Calculations on a Zn atom (bonded to 4 O and 1 H; to 5 O without the defect; 1.74 Å from the defect) at an O vacancy holding one H (charge -1; as H on metal; the missing O was bonded to 1 In, 1 Ga and 2 Zn; nearest metals Zn at 1.7 Å, Ga at 2.0 Å, Zn at 2.3 Å, In at 2.5 Å and Zn at 3.2 Å) in reduced-density amorphous InGaZnO<sub>4</sub> (ρ = 4.75 g cm⁻³) with HSE06 on r2SCAN geometries (remark: such values missed their lab check; a learned potential made the glass; it may ionize in a larger cell; metals trap two of the electrons, and in HSE06 such forms are almost never as stable as charge +1) yield a quadrupole coupling C_Q of ⁶⁷Zn of 13.7 MHz.